Simulation summary

| compound | system | theory | remark | ΔrE for separately adsorbed species [eV] |
|---|---|---|---|---|
| decomposition of surface-bound H₂ to 2 surface-bound hydrogen atoms on Ru(0001) already carrying 11.8 O per nm² | periodic surface cell of 1.02 square nanometres | rev-vdW-DF2 | not checked against measurements; a stray imaginary mode, so a lower structure may lie near | -0.21 |
| the reaction BH3* + Br* → BH2* + HBr* on Mo(110) precovered with 6.2 Br per nm² | 1.12 nm² cell | RPBE//rev-vdW-DF2 | not checked against measurements | 1.80 |